Calculated properties

r²SCAN shifted to the HSE06 gap gives tetragonal Au1 O1 Te1 Y1 (space group P4/nmm) a long-wavelength limit of the optical refractive index n_∞ of 3.10, an electronic dielectric constant of 9.61, a n(589 nm) of 3.20, a long-wavelength birefringence of 0.120, a birefringence Δn at 589 nm of 0.766 and a photon energy at which the direct absorption coefficient reaches 1 μm⁻¹ of 1.54 eV.
r²SCAN shifted to the HSE06 gap + spin-orbit coupling predicts that CsRbPb2Sb2 (space group P3m1) has a long-wavelength limit of the optical refractive index n_∞ of 3.75, an electronic dielectric constant of 14.1, a n(589 nm) of 3.65, a long-wavelength birefringence of 0.940, a birefringence Δn at 589 nm of 0.978 and a photon energy at which the direct absorption coefficient reaches 1 μm⁻¹ of 0.38 eV.
r²SCAN shifted to the HSE06 gap predicts that Cu3(TeO3)Cl3 (space group P-1) has a long-wavelength limit of the optical refractive index n_∞ of 2.36, an electronic dielectric constant of 5.58, a n(589 nm) of 2.54, a long-wavelength birefringence of 0.777, a birefringence Δn at 589 nm of 1.094 and a photon energy at which the direct absorption coefficient reaches 1 μm⁻¹ of 1.77 eV.
r²SCAN shifted to the HSE06 gap predicts that rhombohedral Bi1 O3 Sr1 (space group R-3) has a long-wavelength limit of the optical refractive index n_∞ of 2.47, an electronic dielectric constant of 6.12, a n(589 nm) of 4.30, a long-wavelength birefringence of 0.136, a birefringence Δn at 589 nm of 1.293 and a photon energy at which the direct absorption coefficient reaches 1 μm⁻¹ of 2.09 eV.
r²SCAN+rVV10 shifted to the HSE06 gap gives BaSrCa2Se4 (space group P2/m) a long-wavelength limit of the optical refractive index n_∞ of 2.23, an electronic dielectric constant of 4.97, a n(589 nm) of 2.35, a long-wavelength birefringence of 0.008, a birefringence Δn at 589 nm of 0.013 and an Abbe number V_d of 14.
r²SCAN shifted to the HSE06 gap predicts that rhombohedral Ac1 K1 O6 Se2 (space group R-3) has a long-wavelength limit of the optical refractive index n_∞ of 1.75, an electronic dielectric constant of 3.08, a n(589 nm) of 1.78, a long-wavelength birefringence of 0.135, a birefringence Δn at 589 nm of 0.145 and an Abbe number V_d of 40.
r²SCAN shifted to the HSE06 gap gives layered LiRhO2 a long-wavelength limit of the optical refractive index n_∞ of 2.39, an electronic dielectric constant of 5.70, a n(589 nm) of 2.50, a long-wavelength birefringence of 0.280, a birefringence Δn at 589 nm of 0.321 and an Abbe number V_d of 15.
r²SCAN shifted to the HSE06 gap predicts that trigonal As2 K2 O6 Sn1 (space group P-3m1) has a long-wavelength limit of the optical refractive index n_∞ of 1.82, an electronic dielectric constant of 3.31, a n(589 nm) of 1.85, a long-wavelength birefringence of 0.093, a birefringence Δn at 589 nm of 0.104 and an Abbe number V_d of 35.
r²SCAN shifted to the HSE06 gap predicts that hexagonal yttrium indate (space group P6_3/mmc) has a long-wavelength limit of the optical refractive index n_∞ of 1.93, an electronic dielectric constant of 3.73, a n(589 nm) of 1.97, a long-wavelength birefringence of 0.022, a birefringence Δn at 589 nm of 0.018 and an Abbe number V_d of 29.
r²SCAN+U shifted to the HSE06 gap predicts that triclinic F5 O1 V2 (space group P1) has a long-wavelength limit of the optical refractive index n_∞ of 1.81, an electronic dielectric constant of 3.27, a n(589 nm) of 1.90, a long-wavelength birefringence of 0.070, a birefringence Δn at 589 nm of 0.080 and an Abbe number V_d of 8.9.
r²SCAN+rVV10 shifted to the HSE06 gap predicts that monoclinic C10H8O4 (space group C2/c) has a long-wavelength limit of the optical refractive index n_∞ of 1.71, an electronic dielectric constant of 2.91, a n(589 nm) of 1.73, a long-wavelength birefringence of 0.151, a birefringence Δn at 589 nm of 0.168 and an Abbe number V_d of 48.
r²SCAN+U shifted to the HSE06 gap predicts that triclinic Co3 Hg2 O8 (space group P-1) has a long-wavelength limit of the optical refractive index n_∞ of 2.90, an electronic dielectric constant of 8.39, a n(589 nm) of 3.67, a long-wavelength birefringence of 0.233, a birefringence Δn at 589 nm of 0.788 and a photon energy at which the direct absorption coefficient reaches 1 μm⁻¹ of 2.13 eV.